DFT results

[SevenNet-l3i5 (machine-learned potential)] Zr2TiSb in P4/mmm: bulk modulus = 111 GPa
[PET-OMAD-S (machine-learned potential)] Sc6Sb2PS3 in C2/m, monoclinic: bulk modulus = 85 GPa
[DFT (PBEsol)] sodium hexafluorotitanate in P-31m, trigonal: bulk modulus = 44 GPa
[PET-OMAD-S (machine-learned potential)] MgCd2ZnS4 in P-42m, tetragonal: bulk modulus = 62 GPa
[MACE-MPA-0 (machine-learned potential)] Mg2CdZn2O5 in R3m: bulk modulus = 108 GPa
[SOGGA11] MgPtPd2 in P4/mmm, tetragonal: bulk modulus = 144 GPa
[DFT (PBEsol)] AgGaSO5 in C2/c, monoclinic: bulk modulus = 88 GPa
[PET-OMat-S (machine-learned potential)] BaHfAs2 in P6_3/mmc, hexagonal: bulk modulus = 64 GPa